Simulation summary

## Fe2GeO5 (space group Pnnm)
r²SCAN+U results
K0: 128 GPa

## Cs2InH5 (space group P4/mmm)
r²SCAN+rVV10 results
K0: 18 GPa

## RaZr2O5 (space group C2/m)
r2SCAN results
K0: 124 GPa

## inverse trirutile Cr2WO6 (space group P4_2/mnm)
r2SCAN results
K0: 233 GPa